Computed values

At the HSE level, the hydrogen interstitial paired with a substitutional nitrogen impurity at the oxygen site (H_i–N_O) in beta-gallium oxide (C2/m) (on O bonded to 3 Ga at 1.91 Å on average, magnetization 1 μB per cell at charge +3 and 0 μB per cell at charge +2, not the lowest-energy form at charge +2) (remark: the pair isn't bound at some charges; such barriers missed their lab check, and real ones can be far lower) shows a classical capture barrier from the configuration-coordinate curves (electron capture at charge +3) of 0.16 eV and a Marcus capture barrier (electron capture at charge +3) of 0.07 eV.
At the HISS level, the hydrogen interstitial paired with a substitutional aluminum impurity at the zirconium site (H_i–Al_Zr) in HZO (HfZrO4) (Pc) (M_tot = 1 μ_B at q = -1, M_tot = 0 μ_B at q = -2, metastable state at q = -2) (remark: one charge is never the lowest (negative U); such barriers missed their lab check, and real ones can be far lower) shows a classical capture barrier from the configuration-coordinate curves (electron capture at charge -1) of 0.21 eV.
According to DD-r²SCAN, a substitutional magnesium impurity at the silicon site paired with a substitutional beryllium impurity at the silicon site (Mg_Si–Be_Si) in 4H-silicon carbide (h-site Si next to h-site Si, N↑ − N↓ equivalent to 2 μB with defect charge 0 and 1 μB with defect charge -1, not the ground-state form but a metastable one at charge -1) (remark: the spin is unsure; the carrier changes its orbital on the way; such barriers missed their lab check, and real ones can be far lower) has a classical capture barrier from the configuration-coordinate curves (hole capture at charge -1) of 0.33 eV and a Marcus capture barrier (hole capture at charge -1) of 0.21 eV.
According to DD-r²SCAN, the arsenic vacancy paired with a substitutional selenium impurity at the arsenic site (V_As–Se_As) in zincblende gallium arsenide (M_tot = 1 μ_B at q = -1, M_tot = 0 μ_B at q = -2, metastable state at q = -1) (remark: one charge is never the lowest (negative U); the same atoms are lower as another defect; it has rearranged away from the named sites; from an extrapolated curve; such barriers missed their lab check, and real ones can be far lower) has a classical capture barrier from the configuration-coordinate curves (hole capture at charge -2) of 0.93 eV.
According to r²SCAN, the oxygen vacancy paired with a substitutional scandium impurity at the hafnium site (V_O–Sc_Hf) in monoclinic hafnium oxide (P21/c) (on O bonded to 3 Hf at 2.08 Å on average, magnetization 0 μB per cell at charge +1 and 1 μB per cell at charge 0, not the lowest-energy form at charge 0) (remark: from an extrapolated curve; such barriers missed their lab check, and real ones can be far lower) has a classical capture barrier from the configuration-coordinate curves (electron capture at charge +1) of 0.01 eV.
According to HSE, N on O's site next to a vacancy of Zn in InGaZnO4 (P2/m) (with its cations ordered, on the O site with 2 Ga + 2 Zn neighbours at a mean 1.99 Å, net spin 2 μB at charge +1 and 1 μB at charge 0) (remark: one charge is never the lowest (negative U); such barriers missed their lab check, and real ones can be far lower) has a classical capture barrier from the configuration-coordinate curves (electron capture at charge +1) of 0.10 eV and a classical capture barrier from the configuration-coordinate curves (hole capture at charge 0) of 0.22 eV.
At the r²SCAN level, a substitutional sulfur atom paired with a substitutional platinum atom (S_Si–Pt_Si) in diamond cubic silicon (μ_tot(q = +2) = 0 μB, μ_tot(q = +1) = 1 μB) (remark: the carrier changes its orbital on the way; such barriers missed their lab check, and real ones can be far lower) shows a classical capture barrier from the configuration-coordinate curves (hole capture at charge +1) of 0.00 eV and a Marcus capture barrier (hole capture at charge +1) of 0.00 eV.
According to HISS, a substitutional nitrogen impurity at the oxygen site (N_O) in bixbyite yttrium oxide (μ_tot(q = +1) = 0 μB, μ_tot(q = 0) = 1 μB) (remark: one charge is never the lowest (negative U); the spin is unsure; a lower electronic state was found; the carrier changes its orbital on the way; one vibration describes it poorly; from an extrapolated curve; such barriers missed their lab check, and real ones can be far lower) has a classical capture barrier from the configuration-coordinate curves (electron capture at charge +1) of 0.02 eV.
According to r²SCAN, a substitutional germanium impurity at the silicon site paired with a substitutional carbon impurity at the silicon site (Ge_Si–C_Si) in beta-silicon nitride (P63/m) (M_tot = 0 μ_B at q = 0, M_tot = 1 μ_B at q = -1, metastable state at q = 0) (remark: from an extrapolated curve; such barriers missed their lab check, and real ones can be far lower) has a classical capture barrier from the configuration-coordinate curves (electron capture at charge 0) of 0.04 eV, a Marcus capture barrier (electron capture at charge 0) of 0.00 eV and a Marcus capture barrier (hole capture at charge -1) of 0.39 eV.
According to DD-r²SCAN, a substitutional nickel impurity at the zirconium site (Ni_Zr) in monoclinic zirconia (μ_tot(q = -1) = 1 μB, μ_tot(q = -2) = 2 μB) (remark: such barriers missed their lab check, and real ones can be far lower) has a classical capture barrier from the configuration-coordinate curves (electron capture at charge -1) of 1.91 eV and a Marcus capture barrier (electron capture at charge -1) of 2.47 eV.
At the r²SCAN level, a substitutional rhenium impurity at the aluminum site (Re_Al) in wurtzite aluminum nitride (M_tot = 5 μ_B at q = -1, M_tot = 4 μ_B at q = -2, metastable state at q = -2) (remark: the carrier changes its orbital on the way; such barriers missed their lab check, and real ones can be far lower) shows a classical capture barrier from the configuration-coordinate curves (electron capture at charge -1) of 0.05 eV and a Marcus capture barrier (electron capture at charge -1) of 0.05 eV.
According to r²SCAN, the fluorine interstitial paired with a substitutional hafnium impurity at the silicon site (F_i–Hf_Si) in α-quartz silica (M_tot = 0 μ_B at q = +1, M_tot = 1 μ_B at q = 0, metastable state at q = 0) (remark: it has rearranged away from the named sites; the same atoms are lower as another defect; one vibration describes it poorly; one charge would lose its carrier to a band; from an extrapolated curve; such barriers missed their lab check, and real ones can be far lower) has a classical capture barrier from the configuration-coordinate curves (electron capture at charge +1) of 0.04 eV and a classical capture barrier from the configuration-coordinate curves (hole capture at charge 0) of 1.53 eV.
According to HSE, a substitutional bismuth impurity at the titanium site (Bi_Ti) in anatase titanium dioxide (I41/amd) (μ_tot(q = +1) = 0 μB, μ_tot(q = 0) = 1 μB) (remark: one charge is never the lowest (negative U); such barriers missed their lab check, and real ones can be far lower) has a classical capture barrier from the configuration-coordinate curves (electron capture at charge +1) of 0.02 eV and a Marcus capture barrier (electron capture at charge +1) of 0.02 eV.
According to HISS, C on O's site in alpha-Al2O3 (R-3c) (net spin 0 μB at charge +6 and 1 μB at charge +5, in a metastable form at charge +6) (remark: it has rearranged away from the named sites; one charge is never the lowest (negative U); the same atoms are lower as another defect; an unsure charge correction; such barriers missed their lab check, and real ones can be far lower) has a classical capture barrier from the configuration-coordinate curves (hole capture at charge +5) of 0.11 eV and a Marcus capture barrier (hole capture at charge +5) of 0.09 eV.
According to r²SCAN, the gallium self-interstitial paired with a substitutional phosphorus impurity at the nitrogen site (Ga_i–P_N) in hexagonal gallium nitride (M_tot = 0 μ_B at q = +3, M_tot = 1 μ_B at q = +2, metastable state at q = +2) (remark: one charge is never the lowest (negative U); from an extrapolated curve; such barriers missed their lab check, and real ones can be far lower) has a classical capture barrier from the configuration-coordinate curves (electron capture at charge +3) of 0.03 eV, a Marcus capture barrier (electron capture at charge +3) of 0.01 eV and a Marcus capture barrier (hole capture at charge +2) of 0.44 eV.